First-principles data

[r2SCAN] Mg3WN3 in Cmcm: electrons per atom (filled shells, W 5d) = 4.3, band centre from the Fermi level (filled shells, W 5d) = -3.88 eV, electrons per atom (filled shells, N 2p) = 4.7, band centre from the Fermi level (filled shells, N 2p) = -4.09 eV
[r2SCAN] Hf4C2As in Cmcm: electrons per atom (filled shells, Hf 5d) = 3.0, electrons per atom (filled shells, C 2p) = 3.4, band centre from the Fermi level (filled shells, C 2p) = -3.59 eV, electrons per atom (filled shells, As 4s) = 1.4, band centre from the Fermi level (filled shells, As 4s) = -12.37 eV, electrons per atom (filled shells, As 4p) = 3.7
[r2SCAN] GdZnAsO in P4/nmm, tetragonal: electrons per atom (filled shells, As 4s) = 1.7, band centre from the valence band top (filled shells, As 4s) = -10.85 eV, electrons per atom (filled shells, As 4p) = 4.5, band centre from the valence band top (filled shells, As 4p) = -2.71 eV, electrons per atom (filled shells, O 2p) = 4.8, band centre from the valence band top (filled shells, O 2p) = -4.25 eV
[r2SCAN] ZrReSi in P6̄2m, hexagonal: electrons per atom (filled shells, Zr 4d) = 3.1, band centre from the Fermi level (filled shells, Zr 4d) = -2.55 eV, electrons per atom (filled shells, Re 5d) = 6.2, band centre from the Fermi level (filled shells, Re 5d) = -2.29 eV, electrons per atom (filled shells, Si 3p) = 2.9, band centre from the Fermi level (filled shells, Si 3p) = -3.57 eV
[r2SCAN] Y(OH)₂F in P2₁/m, monoclinic: electrons per atom (filled shells, Y 4d) = 1.1, band centre from the valence band top (filled shells, Y 4d) = -2.83 eV, electrons per atom (filled shells, O 2p) = 5.0, band centre from the valence band top (filled shells, O 2p) = -2.19 eV, electrons per atom (filled shells, H 1s) = 0.3, band centre from the valence band top (filled shells, H 1s) = -5.03 eV
[r2SCAN+rVV10] PaI₄ in C2/c, monoclinic: electrons per atom (filled shells, Pa 6d) = 2.4, electrons per atom (filled shells, Pa 5f) = 1.8, band centre from the valence band top (filled shells, Pa 5f) = -0.84 eV, electrons per atom (filled shells, I 5p) = 5.1, band centre from the valence band top (filled shells, I 5p) = -2.58 eV
[r2SCAN] BaIr4Sn6 in I-42m: electrons per atom (filled shells, Ba 5p) = 5.9, band centre from the Fermi level (filled shells, Ba 5p) = -13.55 eV, electrons per atom (filled shells, Ir 5d) = 8.2, band centre from the Fermi level (filled shells, Ir 5d) = -3.20 eV, electrons per atom (filled shells, Sn 5s) = 1.5, band centre from the Fermi level (filled shells, Sn 5s) = -8.06 eV
[r2SCAN+rVV10] Hg₃PuO₂F₆ in Cmmm, orthorhombic: electrons per atom (filled shells, Hg 5d) = 9.8, band centre from the valence band top (filled shells, Hg 5d) = -5.09 eV, electrons per atom (filled shells, Pu 6d) = 1.2, band centre from the valence band top (filled shells, Pu 6d) = -4.89 eV, electrons per atom (filled shells, Pu 5f) = 4.7, band centre from the valence band top (filled shells, Pu 5f) = -1.25 eV